crystal, case, functional, remark, NQCC C_Q for ¹⁷O [MHz]
underdense amorphous InGaZnO4 of density 4.75 g/cm³, "O atom (bonded to 1 In and 2 Zn; 2.76 Å from the defect) at an O vacancy holding one H (charge +1; as H on metal; the missing O was bonded to 1 Ga and 3 Zn; nearest metals Ga at 1.7 Å, Zn at 2.0 Å, Zn at 2.3 Å, Zn at 2.6 Å and Ga at 3.8 Å)", LAK on r2SCAN geometries, such values missed their lab check; a learned potential made the glass, 5.27